{"formula": "CuPt-ordered InGaSb2(11-20) surface", "case": "t_film = 4.5 Å", "xc": "PET-MAD-S 1.6+D3(BJ) (machine-learned potential)", "γ_surf [J m-2]": 0.5}
{"formula": "Ag2CuAl3", "sg": "P3m1", "case": "In_Al (next to 3 Ag and 9 Al), 1-in-12 replacement", "xc": "PBE", "unit-cell edge length a [angstrom]": 2.937, "c lattice constant [angstrom]": 13.15, "average nearest-neighbor distance at the 12-coordinate dopant site [angstrom]": 2.917, "ΔV/V (per-atom volumes) [%]": 2.393}
{"formula": "Ga2SeS", "sg": "P3m1", "xc": "PBE+D3(BJ)", "unit-cell edge length a [angstrom]": 3.696, "c lattice constant [angstrom]": 31.31}
{"formula": "CuO(1 0 1) surface", "sg": "P4_2/mmc", "case": "t_film = 7.5 Å", "xc": "PBEsol", "electronic density of states near the Fermi level (within about 0.2 eV) [states/eV per atom]": 0.696}
{"formula": "ZrNBr", "sg": "R-3m", "case": "isolated sheet, 1-layer-thick film", "xc": "LDA", "E_vac − E_CBM [eV]": 4.9}
{"formula": "MgSiO3(1 0 0) surface", "sg": "C2/m", "case": "t_film = 15.5 Å", "xc": "LDA", "remark": "doubtful: it includes the strain energy of another functional's geometry", "γ_surf [J m-2]": 1.7}
{"formula": "ScInAlGaO6", "sg": "R3", "xc": "PBEsol", "bulk modulus K [GPa]": 184}
{"formula": "Sn2Si3C4Ge", "sg": "P3m1", "xc": "PBE", "theoretical band gap [eV]": 0.0}